Ba2InRh3O8 (R3m, #160) was studied in HSE06, where its atomic volume equals 15 Å³/atom.